Calculated properties

Mo2ReS6 (No. 8), -1.5% (001) biaxial strain; PBE+D3(BJ); longest distance from Mo to its first shell of neighbours 2.413 Å; strain normal to the (001) plane 1.127 %
α-MoGe2, uniaxial strain ∥ [100]: +3.6%; GGA-PBEsol; longest distance from Mo to its first shell of neighbours 2.859 Å; mean transverse strain -0.831 %
TaW2Mo2 (No. 12), -0.8% (001) biaxial strain; r²SCAN; longest distance from Mo to its first shell of neighbours 2.793 Å; strain normal to the (001) plane 0.798 %
WMoGe2Si2 (No. 65); GGA-PBE; longest distance from Mo to its first shell of neighbours 2.740 Å
WMoS2Se2 (No. 6), +3% (001) biaxial strain; r2SCAN+D3(BJ); longest distance from Mo to its first shell of neighbours 2.557 Å; strain normal to the (001) plane -1.157 %
WMoS3Te (No. 44), -0.75% (010) biaxial strain; PBE+D3(BJ); longest distance from Mo to its first shell of neighbours 2.413 Å; strain normal to the (010) plane 0.294 %
TiMo3C4 (No. 12), -1% (001) biaxial strain; GGA-PBEsol; longest distance from Mo to its first shell of neighbours 2.187 Å; strain normal to the (001) plane 0.625 %
W3Mo5N8 (No. 8), uniaxial strain ∥ [001]: +0.5%; GGA-PBE; longest distance from Mo to its first shell of neighbours 2.250 Å; mean transverse strain -0.178 %
WMoTe4 (No. 11), uniaxial strain ∥ [100]: +3%; PBE+D3(BJ); longest distance from Mo to its first shell of neighbours 2.937 Å; mean transverse strain -0.955 %
ReMoO6 (No. 25), uniaxial strain ∥ [010]: -1.5%; GGA-PBEsol; longest distance from Mo to its first shell of neighbours 2.056 Å; mean transverse strain 0.224 %
TaMoGeSi3 (No. 38); GGA-PBEsol; longest distance from Mo to its first shell of neighbours 2.686 Å
WMoSe4 (Pmmn), -1% uniaxial strain along [010]; PBE+D3(BJ); longest distance from Mo to its first shell of neighbours 2.531 Å; mean transverse strain 0.061 %
WMoO6 (Cmm2), at 3 GPa; GGA-PBE; longest distance from Mo to its first shell of neighbours 1.793 Å; change in volume -2.200 %
Nb3Mo2CN4 (No. 38), +0.75% (001) biaxial strain; GGA-PBE; longest distance from Mo to its first shell of neighbours 2.224 Å; strain normal to the (001) plane -0.404 %
W3MoSe8 (Pmm2), -1% biaxial strain in the (010) plane; PBE+D3(BJ); longest distance from Mo to its first shell of neighbours 2.525 Å; strain normal to the (010) plane 0.394 %
W2MoSi6 (No. 21), under 8 GPa; GGA-PBEsol; longest distance from Mo to its first shell of neighbours 2.643 Å; change in volume -3.186 %
W2MoReSe8 (No. 6), uniaxial strain ∥ [100]: -2.4%; PBE+D3(BJ); longest distance from Mo to its first shell of neighbours 2.781 Å; mean transverse strain 0.681 %
NbW2Mo3 (No. 35), -3% (010) biaxial strain; r²SCAN; longest distance from Mo to its first shell of neighbours 3.210 Å; strain normal to the (010) plane 2.644 %
W3MoS6Te2 (No. 6), +1.5% (001) biaxial strain; r2SCAN+D3(BJ); longest distance from Mo to its first shell of neighbours 2.710 Å; strain normal to the (001) plane -0.628 %
WMo3N4 (No. 12), +1.2% (100) biaxial strain; r²SCAN; longest distance from Mo to its first shell of neighbours 2.240 Å; strain normal to the (100) plane -0.696 %
Nb2Mo5 (No. 69), uniaxial strain ∥ [100]: -1%; GGA-PBEsol; longest distance from Mo to its first shell of neighbours 3.212 Å; mean transverse strain 0.271 %
W2Mo5CrN8 (No. 6), uniaxial strain ∥ [010]: -1%; GGA-PBEsol; longest distance from Mo to its first shell of neighbours 2.208 Å; mean transverse strain 0.238 %
Ti2Mo3Ni (Cm), at 1.5 GPa; GGA-PBE; longest distance from Mo to its first shell of neighbours 3.041 Å; change in volume -0.800 %
WMo (Cmme), +2% biaxial strain in the (010) plane; GGA-PBE; longest distance from Mo to its first shell of neighbours 2.802 Å; strain normal to the (010) plane -1.754 %
MoFeB2 (No. 26), -2% (100) biaxial strain; GGA-PBEsol; longest distance from Mo to its first shell of neighbours 2.287 Å; strain normal to the (100) plane 1.609 %
TaWMo2Se8 (No. 8), uniaxial strain ∥ [001]: +2.25%; PBE+D3(BJ); longest distance from Mo to its first shell of neighbours 2.561 Å; mean transverse strain -0.385 %
W2Mo2SeTe7 (No. 6), +2% (001) biaxial strain; PBE+D3(BJ); longest distance from Mo to its first shell of neighbours 2.903 Å; strain normal to the (001) plane -2.349 %
WMo3S8 (No. 44), -1% (010) biaxial strain; PBE+D3(BJ); longest distance from Mo to its first shell of neighbours 2.399 Å; strain normal to the (010) plane 0.349 %
MoSeS (No. 12), -1% (100) biaxial strain; PBE+D3(BJ); longest distance from Mo to its first shell of neighbours 2.526 Å; strain normal to the (100) plane 0.394 %
Nb2WMo2 (No. 12), uniaxial strain ∥ [010]: -1.2%; GGA-PBEsol; longest distance from Mo to its first shell of neighbours 3.253 Å; mean transverse strain 0.426 %
TaWMo (No. 42), uniaxial strain ∥ [100]: -3%; GGA-PBE; longest distance from Mo to its first shell of neighbours 2.792 Å; mean transverse strain 0.929 %
Hf2MoMnAl2 (Amm2), -1% biaxial strain in the (010) plane; GGA-PBE; longest distance from Mo to its first shell of neighbours 3.038 Å; strain normal to the (010) plane 0.775 %